Computed values

ZnSbO2Cl (P2_1/c, No. 14) | r²SCAN+rVV10 | density 4.54 g/cm^3 | formation energy ΔEcp relative to the most competing phases 37 meV/atom | E_coh per atom 3.77 eV/atom